Computed values

PW6B95-D3(BJ) on a saddle from the learned potential OrbMol-v2 run on the gas-phase ligand exchange Ga(CH3)3 + Zn(C2H5)2 → Ga(C2H5)(CH3)2 + Zn(C2H5)(CH3) (remark: not checked against measurements; DFT didn't confirm this saddle) finished: singlet transition-state energy without ZPE relative to the free reactants = -24.1 kJ/mol
r2SCAN meta-GGA run on hexagonal TaN (P-6m2, #187), mode I cleavage on (0001), WC-type, cleaved between atomic layers 1.44 Å apart to give Ta- and N-terminated surfaces (remark: r2SCAN probably overstates the clean faces' magnetism) finished: unrelaxed separation energy at an opening displacement of 0.15 Å = 0.394 J m-2, unrelaxed separation energy at an opening displacement of 0.3 Å = 1.372 J m-2, unrelaxed separation energy at an opening displacement of 0.45 Å = 2.664 J m-2, unrelaxed separation energy at an opening displacement of 0.56 Å = 3.688 J m-2, unrelaxed separation energy at an opening displacement of 0.6 Å = 4.063 J m-2, unrelaxed separation energy at an opening displacement of 0.8 Å = 5.850 J m-2
DLPNO-CCSD(T)/CBS//B3LYP-D4 plus ωB97M-V/SMD solvation run on the aqueous oxidation of the Si-Sn bond of SiH2(OH)-SnH3 (a cluster model of SiGeSn) by HO2⁻, 3 further explicit waters, etchant at 1 mol/L, multistep oxidation (remark: this method missed its lab check; the change with temperature is unreliable) finished: log10 k (Eyring, per bond, k in s⁻¹, 80 °C, 1 M etchant) = 7.3
r²SCAN+rVV10 run on HF adsorbed on the clean ZrN(100) surface, coverage 0.73 per nm², reacted: split into F (on Zr) and H (on Zr), 1 F-H bond opened (remark: the program warned about an electronic state) finished: ΔE_c,nl on adsorption (nonlocal dispersion term) = -0.03 eV
r²SCAN+rVV10 run on CoCp2 adsorbed on bare Cu(111), adsorbed as the whole molecule, 1.14 per square nanometre finished: deformation energy of the surface = 0.01 eV, distortion energy of the adsorbate, E_dist,ads = 0.08 eV, interaction term of the adsorption energy, with adsorbate and surface in their deformed geometries = -1.19 eV, ΔE_c,nl on adsorption (nonlocal dispersion term) = -0.54 eV
r2SCAN meta-GGA run on beta-Ga2O3 (C2/m, #12), (C_O + Ge_Ga) complex, charge +1, O position with CN 3 and d(O–Ga) = 1.84–1.94 Å, plus Ga position with CN 4 and d(Ga–O) = 1.84–1.87 Å finished: Bader charge of one O atom 2.1 Å from the defect center = -1.15 e, Bader charge of one O atom 2.2 Å from the defect center = -1.31 e, Bader charge of one O atom 2.3 Å from the defect center = -1.29 e, Bader charge of one Ga atom 2.4 Å from the defect center = 1.73 e, Bader charge of one O atom 2.4 Å from the defect center = -1.29 e, Bader charge of one Ga atom 2.6 Å from the defect center = 1.84 e
rev-vdW-DF2 run on PhSH adsorbed on bare Ru(0001), coverage 0.99 per nm², intact (remark: at best metastable, as a reacted form is lower in r2SCAN+rVV10) finished: shortest interfacial S-Ru bond, adsorbate S to substrate Ru = 2.37 Å
r²SCAN ΔSCF on r²SCAN+rVV10 geometries run on gaseous benzaldehyde, C atom (bonded to H and 2 C; C-C 1.38 to 1.40 Å; one of 2 alike), isolated molecule finished: C 1s core ionization energy (vacuum-level reference, calibrated using one measured peak) = 290.63 eV, ΔBE(C 1s) vs. gas-phase CH4 (reference C bonded to 4 H) = -0.21 eV, C 1s XPS shift due to initial-state effects, relative to C with 4 bonded H neighbors in CH4 vapor = 1.23 eV, final-state contribution to the C 1s core-level shift relative to C bonded to 4 H in gas-phase CH4 = -1.44 eV
DFT-LDA run on monoclinic P21/c ZrO2 with 3.12% cation-site Ca doping and 1.56% of O sites vacant for charge compensation, Zr31CaO63 SQS supercell, one configuration, matched to the polar phase's (111) plane at +1% biaxial strain, own lowest-energy orientation (remark: not checked against measurements) finished: shortest pseudocubic lattice parameter = 4.913 Å, intermediate-length cell edge in the pseudocubic setting = 5.052 Å, longest pseudocubic lattice parameter = 5.280 Å
r2SCAN meta-GGA run on cubic CeO2, Ta_i (remark: this charge state isn't settled) finished: nearest-neighbour distance d_NN of Ta (neighbour: O), charge +5 = 1.93 Å, nearest-neighbour distance d_NN of Ta (neighbour: O), charge +3 = 2.17 Å
RPBE//r²SCAN+rVV10 run on initially bare ZrO2(-111) (monoclinic phase) + 6.8 HBr/nm² adsorbed, 1.33 nm² supercell (remark: a rebuilt layer, which a real surface needn't reach) finished: vacuum level shift relative to the unmodified surface, referenced to the electrostatic potential deep in the slab = 1.58 eV
ωB97X-D3(BJ) run on gaseous YH3⁺, doublet, rearranged, cation of: yttrium trihydride finished: Hirshfeld partial charge on yttrium = 1.09 e, minimum Hirshfeld atomic charge q(H) = -0.20 e, maximum Hirshfeld partial charge among the H atoms = 0.05 e, integrated spin density on the Y atom (Hirshfeld partitioning) = 0.88, lowest Hirshfeld spin population among the hydrogen atoms = 0.00, highest H Hirshfeld spin population = 0.06